[r²SCAN] Sn₂Zr (Fddd, orthorhombic): maximum ρλ over the transport axes = 19.3 ×10⁻¹⁶ Ω m²
[r²SCAN] Pd₃PrS₄ (Pm-3n, cubic): nearest-neighbour Pd–S distance = 2.39 Å, nearest-neighbour Pr–S distance = 2.92 Å